Calculated properties

[HSE06 hybrid DFT] Ba2CaMg3F12 (R-3m): calculated energy gap = 8.88 eV
[r2SCAN meta-GGA] cubic InZnCuLa (F-43m, #216): calculated energy gap = 0.00 eV
[GW (G₀W₀@r2SCAN)] trigonal AlYTeO6 (P-31c, #163): calculated energy gap = 6.60 eV
[HSE06 hybrid DFT] trigonal CoBa2LiH6 (P-3m1, #164): calculated energy gap = 1.60 eV
[HSE06 hybrid DFT] orthorhombic MgY2S4 (Cmc2_1, #36): calculated energy gap = 2.22 eV; vs lab value: MgY2S4 (phase not stated): band gap = 2.38 eV (monoclinic)
[HSE06 hybrid DFT] hexagonal Zn2AuCa2P3 (P6_3/mmc, #194): calculated energy gap = 0.07 eV
[r2SCAN meta-GGA] tetragonal NiCuIO6 (P4_2nm, #102): calculated energy gap = 0.00 eV
[r2SCAN meta-GGA] hexagonal Fe3HfGe2 (P6_3/mmc, #194): calculated energy gap = 0.00 eV
[r2SCAN meta-GGA] SrCo6S8 (R-3): calculated energy gap = 0.00 eV
[r2SCAN meta-GGA] Ca3Mg7Sn4 (C2/m): calculated energy gap = 0.00 eV
[HSE06 hybrid DFT] hexagonal AuK3Cs2P2 (P6_3/mmc, #194): calculated energy gap = 1.04 eV
[HSE06 hybrid DFT] orthorhombic CrCs2Br2Cl4 (Fmmm, #69): calculated energy gap = 0.00 eV
[HSE06 hybrid DFT] 2H-copper indium oxide (P6_3/mmc, #194): calculated energy gap = 1.68 eV
[HSE06 hybrid DFT] orthorhombic PdRb2O2 (Immm, #71): calculated energy gap = 3.01 eV
[HSE06 hybrid DFT] trigonal NpFeBr6 (P-31m, #162): calculated energy gap = 2.72 eV
[HSE06 hybrid DFT] RbNiI3 (P63/mmc): calculated energy gap = 2.53 eV